{"compound": "Sc₆Rh₅Ge", "space_group": "Immm, #71", "method": "DFT (r2SCAN)", "mean Bader basin volume (Sc) [Å³]": 10.3, "mean Bader basin volume (Rh) [Å³]": 23.6, "mean Bader basin volume (Ge) [Å³]": 23.2}
{"compound": "C8H16N2O2S2", "space_group": "P21/c", "method": "r2SCAN+rVV10 shifted to the HSE06 gap", "refractive index at long wavelengths": 1.72, "electronic permittivity": 2.97, "refractive index at 589 nm": 1.77, "birefringence at long wavelengths": 0.178, "birefringence at 589 nm": 0.228, "Abbe number": 19}
{"compound": "La₂GaN₃", "space_group": "C2/c, #15", "lab value": "La2GaN3 (phase not stated): density = 6.97 g/cm³ (167 K, calculated from X-ray cell)", "method": "DFT (r2SCAN)", "shear modulus [GPa]": 64.1, "Young's modulus [GPa]": 166, "Poisson ratio": 0.29, "density [g/cm³]": 6.92, "hydrostatic bulk modulus [GPa]": 129, "universal anisotropy index": 0.63}
{"compound": "C₄H₅N₅O₄", "space_group": "Pc, #7", "method": "r2SCAN+rVV10", "electron density of states mass [m_e]": 7.5, "effective density of conduction states at 300 K [per cm³]": 5.2e+20, "distance to the next conduction band [eV]": 0.05, "hole mass [m_e]": 2.9, "hole density of states mass [m_e]": 2.7, "effective density of valence states at 300 K [per cm³]": 1.1e+20}